- a-GaZnO (Ga:Zn = 2:1), O atom (neighbours Ga at 1.83 Å (which has 4 O), Ga at 1.89 Å (4 O), Zn at 2.02 Å (4 O)), defect-free, melt-quenched sample 1, broadened by 1 eV, energy scale aligned to the experimental peak of ZnO: r²SCAN with half a core hole (remark: such values missed their lab check; a learned potential made the glass) O K-edge absorption threshold (taken at a cross-section of 0.25 Mb) 532.59 eV, centroid energy of the O K-edge absorption spectrum between 528 and 548 eV 539.13 eV, O K-edge XAS peak position (1st of 3 peaks) 534.5 eV, hν at the 2nd of 3 O K-edge absorption maxima 542.3 eV, O K-edge XANES peak position (peak 3 of 3) 546.9 eV
- a-GaZnO (Ga:Zn = 1:2), O atom (neighbours Ga at 1.86 Å (which has 4 O), Zn at 2.01 Å (4 O), Zn at 2.01 Å (4 O), Zn at 2.18 Å (4 O); 2.73 Å from the defect) at an O vacancy (charge +2; the missing O was bonded to 4 Zn; nearest metals Zn at 2.1 Å, Zn at 2.4 Å, Zn at 2.5 Å, Zn at 2.9 Å and Ga at 3.0 Å), 1 eV line broadening, absolute energy scale set by the measured peak of ZnO: LAK with a full core hole on r²SCAN geometries (remark: such values missed their lab check; a learned potential made the glass; includes a lasting rearrangement of the glass) O K-edge absorption threshold (taken at a cross-section of 0.25 Mb) 531.96 eV, centroid energy of the O K-edge absorption spectrum between 528 and 548 eV 538.40 eV, O K-edge XAS peak position (1st of 4 peaks) 535.5 eV, hν at the 2nd of 4 O K-edge absorption maxima 537.7 eV, O K-edge XANES peak position (peak 3 of 4) 541.1 eV, position of the 4th of 4 absorption peaks at the O K edge 546.8 eV
- amorphous In-Zn oxide (In:Zn = 5:1), O atom (neighbours In at 1.99 Å (which has 5 O), In at 2.07 Å (5 O), In at 2.11 Å (5 O)), defect-free, quenched sample 2, 1 eV broadening, energy scale calibrated to ZnO's measured peak: r²SCAN with a full core hole (remark: such values missed their lab check; a learned potential made the glass) O K-edge absorption threshold (taken at a cross-section of 0.25 Mb) 531.37 eV, centroid energy of the O K-edge absorption spectrum between 528 and 548 eV 538.46 eV, O K-edge XAS peak position (1st of 5 peaks) 533.2 eV, hν at the 2nd of 5 O K-edge absorption maxima 537.9 eV, O K-edge XANES peak position (peak 3 of 5) 540.3 eV, position of the 4th of 5 absorption peaks at the O K edge 542.9 eV
- amorphous In-Ga-Zn oxide (In:Ga:Zn = 1:1:2), O atom (neighbours Ga at 1.79 Å (which has 4 O), Zn at 2.05 Å (4 O), In at 2.15 Å (5 O), Zn at 2.39 Å (4 O)), defect-free, quenched sample 7, 1 eV broadening, energy scale calibrated to ZnO's measured peak: LAK with a full core hole on r²SCAN geometries (remark: such values missed their lab check; a learned potential made the glass) O K-edge absorption threshold (taken at a cross-section of 0.25 Mb) 531.37 eV, centroid energy of the O K-edge absorption spectrum between 528 and 548 eV 538.61 eV, O K-edge XAS peak position (1st of 3 peaks) 532.6 eV, hν at the 2nd of 3 O K-edge absorption maxima 534.7 eV, O K-edge XANES peak position (peak 3 of 3) 538.3 eV
- a-GaZnO (Ga:Zn = 1:1), O atom (neighbours Ga at 1.85 Å (which has 4 O), Ga at 1.94 Å (5 O), Ga at 2.01 Å (5 O)), defect-free, melt-quenched sample 2, broadened by 1 eV, energy scale aligned to the experimental peak of ZnO: LAK with a full core hole on r²SCAN geometries (remark: such values missed their lab check; a learned potential made the glass) O K-edge absorption threshold (taken at a cross-section of 0.25 Mb) 532.42 eV, centroid energy of the O K-edge absorption spectrum between 528 and 548 eV 538.82 eV, O K-edge XAS peak position (1st of 4 peaks) 534.0 eV, hν at the 2nd of 4 O K-edge absorption maxima 536.9 eV, O K-edge XANES peak position (peak 3 of 4) 540.1 eV, position of the 4th of 4 absorption peaks at the O K edge 541.5 eV
- a-InGaZnO (In:Ga:Zn = 2:3:1), O atom (neighbours Ga at 1.80 Å (which has 4 O), Ga at 1.86 Å (5 O)), defect-free, melt-quenched sample 4, broadened by 1 eV, energy scale aligned to the experimental peak of ZnO: r²SCAN with half a core hole (remark: such values missed their lab check; a learned potential made the glass) O K-edge absorption threshold (taken at a cross-section of 0.25 Mb) 531.78 eV, centroid energy of the O K-edge absorption spectrum between 528 and 548 eV 538.89 eV, O K-edge XAS peak position (1st of 3 peaks) 533.4 eV, hν at the 2nd of 3 O K-edge absorption maxima 536.3 eV, O K-edge XANES peak position (peak 3 of 3) 540.8 eV
- a-InGaZnO (In:Ga:Zn = 2:1:3), O atom (neighbours Ga at 1.84 Å (which has 4 O), Zn at 2.01 Å (3 O), Zn at 2.07 Å (4 O), In at 2.23 Å (6 O); 2.29 Å from the defect) at an O vacancy (charge +2; the missing O was bonded to 1 Ga and 2 Zn; nearest metals Zn at 2.0 Å, Ga at 2.4 Å, Zn at 2.7 Å, Zn at 2.8 Å and Ga at 3.3 Å), 1 eV line broadening, absolute energy scale set by the measured peak of ZnO: LAK with a full core hole on r²SCAN geometries (remark: such values missed their lab check; a learned potential made the glass; includes a lasting rearrangement of the glass) O K-edge absorption threshold (taken at a cross-section of 0.25 Mb) 532.11 eV, centroid energy of the O K-edge absorption spectrum between 528 and 548 eV 538.55 eV, O K-edge XAS peak position (1st of 3 peaks) 533.5 eV, hν at the 2nd of 3 O K-edge absorption maxima 537.5 eV, O K-edge XANES peak position (peak 3 of 3) 546.7 eV
- a-InGaZnO (In:Ga:Zn = 2:1:1), O atom (neighbours Zn at 1.91 Å (which has 4 O), Zn at 1.98 Å (4 O), In at 2.20 Å (5 O), In at 2.39 Å (6 O); 2.67 Å from the defect) at an O vacancy (charge +2; the missing O was bonded to 3 In and 1 Zn; nearest metals In at 2.2 Å, In at 2.6 Å, Zn at 2.7 Å, In at 2.7 Å and In at 3.3 Å), 1 eV line broadening, absolute energy scale set by the measured peak of ZnO: r²SCAN with a full core hole (remark: such values missed their lab check; a learned potential made the glass; includes a lasting rearrangement of the glass) O K-edge absorption threshold (taken at a cross-section of 0.25 Mb) 531.65 eV, centroid energy of the O K-edge absorption spectrum between 528 and 548 eV 538.36 eV, O K-edge XAS peak position (1st of 4 peaks) 534.6 eV, hν at the 2nd of 4 O K-edge absorption maxima 539.1 eV, O K-edge XANES peak position (peak 3 of 4) 544.4 eV, position of the 4th of 4 absorption peaks at the O K edge 546.7 eV